Simulation summary

| compound | case | functional | remark | result |
|---|---|---|---|---|
| Hf(CH3O)3Cl···Al(CH3O)Cl2 product complex formed by gas-phase ligand exchange between Hf(CH3O)4 and AlCl3 | spin multiplicity 1 | ωB97X-D3(BJ) | - | Al-O bond distance (bond that forms during the reaction) 1.78 Å; Mayer bond order of the new Al–O bond made by the reaction 0.76 |
| Si30C10O55H30 supercell representing OSG (SiCOH) with 1 terminal methyl per 3 Si | reaction Si-CH3 + HBr → Si-Br + CH4 of one molecule with one Si-CH3 bond, in the product state for a single 1.83 Å bond selected for its low transition-state energy, attacked Si coordinated by 3 O and 1 C, leaving C by 3 H and 1 Si at 110°, 110° and 112° to that bond | r2SCAN+rVV10 | the glass is a bond-switching model | Bader charge on the attacked Si atom 3.17 e; net Bader charge on the reacting molecule's Br -0.71 e |
| Si–Ge scission in SiGe by F⁻(aq) with NH4⁺(aq) (cluster model: SiH2(GeH3)-GeH3) | microsolvated by 3 additional H2O, c(preassociated etchant) = 1 mol/L, competing associative path, not the lowest path found | r2SCAN-D4/SMD//B3LYP-D4 | this method missed its lab check; rough, as a constrained structure stands in for a saddle; ωB97M-V's barriers for Ge and SiGe are far above those from measured etch rates | largest free energy barrier at 25 °C measured from the reactants or any preceding minimum 92.3 kJ/mol |
| amorphous ternary oxide containing indium and zinc in a mole ratio of 1 to 5 | O atom (bonded to 4 Zn; 3.33 Å from the defect) at an O vacancy with one H 2.6 Å away (charge +1; as H on metal; the missing O was bonded to 1 In and 3 Zn; the metals nearest to the vacant site are Zn at 2.4 Å, Zn at 2.6 Å, Zn at 2.7 Å, In at 2.9 Å and Zn at 3.1 Å) | HSE06 on r2SCAN geometries | such values missed their lab check; a learned potential made the glass; includes a lasting rearrangement of the glass | ¹⁷O QCC (C_Q) -2.69 MHz |
| substitutional I at the Al site 4.2 Å below the Al/Ru-terminated RuAl(110) surface | - | RPBE on rescaled rev-vdW-DF2 geometries | the same calculation in rev-vdW-DF2 missed its lab check on pure metals | E_f(I_Al) vs. HI(g) − 0.5 H2(g) and solid Al 3.74 eV |
| zinc blende AlN with Si on 2.08% of the cation sites and C on 2.08% of the anion sites | stress-free, one quasi-random Al47SiCN47 cell | r2SCAN+rVV10 | - | V per cation 20.80 Å^3 |
| gaseous OsOCl3 | name: trichlorooxoosmium | binary-encounter-Bethe (BEB) theory on G0W0 levels//ωB97X-D3(BJ) | not checked against measurements | σ_max (total electron-impact ionization) 16.7 Å²; electron energy at the ionization cross section maximum 74 eV |
| otherwise chlorine-terminated Ge(001) 2x1 surface | reaction Si3H8(g) → SiH(SiH3)2* + H* (dissociative adsorption) at the two atoms of one dimer (bare Ge and bare Ge), surface cell area 2.56 nm² | r2SCAN+rVV10 | - | TS distance between the Si and Ge atoms that become bonded 2.93 Å; TS distance between the H and Ge atoms that become bonded 1.65 Å; R(Si-H) in the transition-state geometry, bond broken 1.84 Å; lower bound on the imaginary frequency of the transition state 127 cm-1 |
| Si(100)-(2×1) fully terminated by H–Si–Si–NH2 dimers, all oriented the same way along the row | reaction N-H* + AlCl3 → N-AlCl2* + HCl (first ligand exchange), 1.18 nm² surface cell | transition-state theory on HSE06-D3(BJ)//r2SCAN+rVV10 with a CCSD(T) cluster correction | r2SCAN+rVV10 missed its lab check on barriers; the products lie above the transition state; the saddle may be that of another motion | log10 of the rate constant (s⁻¹) for reaction from the adsorbed state at 100 °C 2.8; log10 of the rate constant (s⁻¹) for reaction from the adsorbed state at 200 °C 5.1; log10 of the rate constant (s⁻¹) for reaction from the adsorbed state at 300 °C 6.6; log10 of the rate constant (s⁻¹) for reaction from the adsorbed state at 400 °C 7.7 |
| AlN | vacancy-Si pair (VN–SiAl), M_tot = 0 μ_B at q = +2, M_tot = 1 μ_B at q = +1 | HISS | the pair isn't bound at some charges; such values missed their lab check | PL band width W(0 K) for electron capture by the +2 state 0.54 eV; full width at half maximum of the emission band at 0 K for hole capture at charge +1 0.53 eV |
| rearranged form of α-cristobalite SiO2(101) with NH2, after adsorbing 3.7 HCl per nm² | reaction HCl(g) → HCl(surface, split or whole), 1.63 nm² cell | HSE06//r2SCAN+rVV10 | not checked against measurements; the surface is metastable, as it has a lower form | mean reaction energy between zero coverage and this coverage -0.81 eV; avg. reaction energy, initial coverage 2.5 nm⁻², final coverage as stated -0.77 eV |
| amorphous ternary oxide containing gallium and zinc in a mole ratio of 1 to 1 | Ga atom (bonded to 4 O; 3.51 Å from the defect) at an O vacancy holding two H (charge +2; as one H on metal and a hydroxyl; the missing O was bonded to 2 Ga and 1 Zn; nearest metals Ga at 1.9 Å, Ga at 1.9 Å, Ga at 3.5 Å, Zn at 3.8 Å and Ga at 3.8 Å) | r2SCAN meta-GGA | such values missed their lab check; a learned potential made the glass; includes a lasting rearrangement of the glass | nuclear quadrupole coupling constant C_Q of ⁷¹Ga -17.7 MHz; quadrupolar asymmetry 0.28 |
| SnCl2 + CH3SH → Sn(CH3S)Cl + HCl (gas-phase protonolysis) | - | transition-state theory with Eckart tunneling on r2SCAN-D4//ωB97X-D3(BJ) | the same calculation in ωB97M-V missed its lab check on rates | log10 k at 100 °C (high-pressure limit, k in cm³ molecule⁻¹ s⁻¹) -14.8; log10 k at 200 °C (high-pressure limit, k in cm³ molecule⁻¹ s⁻¹) -14.4; log10 k at 300 °C (high-pressure limit, k in cm³ molecule⁻¹ s⁻¹) -14.3; log10 k at 400 °C (high-pressure limit, k in cm³ molecule⁻¹ s⁻¹) -14.2 |
| O vacancy with added 2 H near the interface of SiO2 on the polar faces of 4H-SiC | 0.7 Å into a-SiO2 from interface 2, SiO2/4H-SiC(000-1) (C face) | r2SCAN meta-GGA | one site in one model; not checked against measurements | binding energy (positive if bound) relative to 2 separate atoms of interstitial H 7.0 Å into the 4H-SiC (Fermi level at the VBM of 4H-SiC) 3.96 eV; binding energy (positive if bound) relative to 2 separate atoms of interstitial H 7.0 Å into the 4H-SiC (Fermi level at mid-gap of 4H-SiC) 6.56 eV; binding energy (positive if bound) relative to 2 separate atoms of interstitial H 7.0 Å into the 4H-SiC (Fermi level at the CBM of 4H-SiC) 4.33 eV |
| oxidative attack of aqueous H2O2, accompanied by the F⁻ ion, on the Si–Ge bond of the SiGe model cluster Si(OH)3-GeH3 | 3 extra explicit H2O, preassociated etchant at 1 mol/L, multistep oxidation | ωB97M-V/SMD//B3LYP-D4 | this method missed its lab check | electronic energy ΔE of the prereaction complex referenced to the free reactants -56.9 kJ/mol; electronic energy of transition state 1 (silicon–fluorine bond formation) referenced to the infinitely separated reactants -29.5 kJ/mol; electronic energy of adduct IM1 with respect to the separated reactants -51.0 kJ/mol; electronic energy ΔE of the second TS (rupture of the Si–Ge bond) measured from the separated reactants -36.6 kJ/mol; INT2 electronic energy relative to infinitely separated reactants (bond broken, new substituent on the central atom) -60.0 kJ/mol; electronic energy of the third transition state relative to the separated reactants (Ge-O forms, O-O breaks and H transfer) -2.5 kJ/mol |
| clean (110)-oriented AlAs | band of the umbrella of CH3 bonded to C (3 modes per cell) at the reacting site after the step AsH2C(CH3)3(g) → AsHC(CH3)3* + H* (at two bonded surface atoms (bare Al and bare As)), 1.4 nm² supercell | DFT (PBEsol) | not checked against measurements; the product may have lower forms | infrared intensity per cell for polarization perpendicular to the surface 7.5 km/mol |
| dissociation of [Cd(C4H4O6)(H2O)5] into [Cd(C4H4O6)(OH)(H2O)2]⁻, H⁺ and 2 H2O in water | ligand, in any protonation state: L-tartrate | ωB97M-V/SMD//B3LYP-D4 with no outer waters and a literature proton hydration energy | this method missed its lab check; the method's mean absolute error on like measurements is 4.1 log units | −log Ka at 25 °C 8.8; standard reaction free energy ΔG° at 25 °C 50.3 kJ/mol |
| chd adsorbed on Ir(111) precovered with 2.5 Me-amd per nm² | 1.61 nm² cell, Me-amd: N,N'-dimethylacetamidinate, chd: 1,3-cyclohexadiene | rev-vdW-DF2 | this method missed its lab check on clean surfaces | adsorption energy, with more negative values meaning stronger binding -1.63 eV |
| distorted, bare (100) slab of cubic TaN | surface Ta atom (bonded to 5 N, and to I of the adsorbate; 0.6 Å below the adsorbate-free surface's top heavy atom; one of 2 alike) beside intact adsorbed SiH2I2, areal coverage of 0.65 per square nanometer | PBEsol ΔSCF on r2SCAN+rVV10 geometries | its lab check passed, but had no case like this; the thin slab distorts; the surface is metastable, as it has a lower form; the slab is probably too thin, so it may be 0.4 eV off; at best metastable, as a reacted form is lower | Ta 4f7/2 CLS relative to the substrate component -0.18 eV |
| gaseous TiF3(NMe2) | name: (dimethylamido)trifluorotitanium | CCSD(T)//ωB97X-D3(BJ) | not checked against measurements | IP_vert 9.62 eV; adiabatic ionization energy (AIE) 8.97 eV; electron affinity (vertical) 0.21 eV; electron affinity E(optimized neutral) − E(optimized anion) 1.05 eV |
| O vacancy with added F near the Si4O5N2/Si(001) interface | within non-crystalline Si4O5N2, 1.5 Å from interface no. 1 | HISS | one site in one model; not checked against measurements | passivation energy E_pass vs. molecular F2 (EF = Ev + Eg/2 of Si, exothermic if negative) -3.86 eV; reaction energy ΔE of defect + HF → passivated defect + 1/2 H2 (Fermi level at Si midgap, negative when exothermic) -0.82 eV |
| a 3-atom Co cluster on bare InP(110) | lowest form found, including any reaction with the surface | r2SCAN+rVV10 | this method missed its lab check; may include a change of the surface itself; an atom lies within the surface; it reacts with the surface, and a lower structure may well be missing; the reference is hcp Co, though this method puts fcc lower | E_form per atom (vs. bulk metal) 0.90 eV |
| perovskite SrTiO3 with 4 Sr replaced by Pb in a supercell of 8 formula units | single SQS realization, relaxed to zero stress then held at constant strain, P42mc symmetry, a ≤ b ≤ c in the pseudocubic frame, monodomain state at 0 K | DFT (PBEsol) | the same calculation in r2SCAN+rVV10 missed its lab check; the cell is polar, so this may be a frozen ferroelectric's response; omits the quantum motion that keeps real SrTiO3 non-polar | b-axis large-signal dielectric constant κ for a ±1 MV/cm field swing 169; electric-field-induced polarisation in the b direction under 1 MV/cm 14.88 μC cm⁻²; stored energy density at 1 MV/cm along the b axis 7.05 J/cm³ |
| aqueous [Pd(HSO4)(H2O)3]⁺ | square planar, singlet, ligand bound by 1 sulfuryl O, protonated at sulfuryl O; ligand, in any protonation state: sulfate | B3LYP-D4/C-PCM with 12 explicit outer waters | a species often fell apart among outer waters | mean bond length from Pd to the ligand's sulfuryl O 2.035 Å; mean bond length ⟨Pd–Ow⟩ 2.041 Å; number of H-bonds donated to outer-shell waters 6; count of accepted hydrogen bonds from outer-sphere water 4 |